When Na4PaHf3S8 (R-3m) is calculated with r2SCAN meta-GGA, the electronic density of states at the Fermi level N(EF) is 0.30 per eV per atom.

When AgZn₂Ga (Imm2, orthorhombic) is calculated with r2SCAN meta-GGA, the electronic density of states at the Fermi level N(EF) is 0.29 per eV per atom.

We ran r2SCAN meta-GGA on Y₃Ga₇Al₂ (Cmmm, orthorhombic) and found that its electronic density of states at the Fermi level N(EF) is 0.29 per eV per atom.

We ran r2SCAN meta-GGA on Mg₂Zr₃Pd₃ (P6₃/mcm, hexagonal) and found that its electronic density of states at the Fermi level N(EF) is 1.02 per eV per atom.

When hexagonal close-packed Ir is calculated with r2SCAN meta-GGA, the electronic density of states at the Fermi level N(EF) is 1.11 per eV per atom.

We ran r2SCAN meta-GGA on Y₂HfTaN₄ (P2/m, monoclinic) and found that its electronic density of states at the Fermi level N(EF) is 0.27 per eV per atom.

When AuSc₇S₅ (Cmcm, orthorhombic) is calculated with r2SCAN meta-GGA, the electronic density of states at the Fermi level N(EF) is 0.55 per eV per atom.

We ran r²SCAN+rVV10 on LaPtSb (P3m1) and found that its electronic density of states at the Fermi level N(EF) is 0.41 per eV per atom.